DFT results

| Formula | Space group | System | Theory | Result |
|---|---|---|---|---|
| NO3Cl | P21 | - | r²SCAN | electric field gradient V<sub>zz</sub> at the Cl site 60.58 10²¹ V/m²; ³⁵Cl nuclear quadrupole resonance frequency 59.88 MHz; ³⁵Cl quadrupolar coupling constant C<sub>Q</sub> 119.68 MHz |
| HCl | P6<sub>3</sub>/m, hexagonal | element: Cl | PBE+D3 | electric field gradient V<sub>zz</sub> at the Cl site 29.52 10²¹ V/m²; chlorine quadrupole asymmetry parameter 0.17; ³⁵Cl quadrupolar coupling constant C<sub>Q</sub> 58.32 MHz; ³⁵Cl nuclear quadrupole resonance frequency 29.29 MHz |
| GeBr<sub>3</sub>Cl | P6<sub>3</sub>mc, hexagonal | - | r²SCAN | electric field gradient V<sub>zz</sub> at the Cl site 27.26 10²¹ V/m²; chlorine quadrupole asymmetry parameter 0.00; ³⁵Cl nuclear quadrupole resonance frequency 26.92 MHz; ³⁵Cl quadrupolar coupling constant C<sub>Q</sub> 53.84 MHz |
| CH<sub>2</sub>ClF | P2<sub>1</sub>, monoclinic | - | r²SCAN | electric field gradient V<sub>zz</sub> at the Cl site 34.33 10²¹ V/m²; chlorine quadrupole asymmetry parameter 0.09; ³⁵Cl nuclear quadrupole resonance frequency 33.96 MHz; ³⁵Cl quadrupolar coupling constant C<sub>Q</sub> 67.83 MHz |
| CeCl2F6 | Immm, no. 71 | - | r2SCAN+rVV10 | electric field gradient V<sub>zz</sub> at the Cl site 80.45 10²¹ V/m²; chlorine quadrupole asymmetry parameter 0.04; ³⁵Cl nuclear quadrupole resonance frequency 79.49 MHz; ³⁵Cl quadrupolar coupling constant C<sub>Q</sub> 158.93 MHz |
| RhTeCl | C2/m, monoclinic | - | r2SCAN+D4 | electric field gradient V<sub>zz</sub> at the Cl site 4.17 10²¹ V/m²; chlorine quadrupole asymmetry parameter 0.61; ³⁵Cl nuclear quadrupole resonance frequency 4.37 MHz; ³⁵Cl quadrupolar coupling constant C<sub>Q</sub> 8.24 MHz |
| CICl<sub>3</sub> | R3m, rhombohedral | - | r²SCAN | electric field gradient V<sub>zz</sub> at the Cl site 40.64 10²¹ V/m²; chlorine quadrupole asymmetry parameter 0.02; ³⁵Cl nuclear quadrupole resonance frequency 40.15 MHz; ³⁵Cl quadrupolar coupling constant C<sub>Q</sub> 80.29 MHz |
| PtGa<sub>2</sub>Cl<sub>6</sub> | Fm-3m, cubic | - | r²SCAN | electric field gradient V<sub>zz</sub> at the Cl site 25.45 10²¹ V/m²; chlorine quadrupole asymmetry parameter 0.00; ³⁵Cl nuclear quadrupole resonance frequency 25.14 MHz; ³⁵Cl quadrupolar coupling constant C<sub>Q</sub> 50.28 MHz |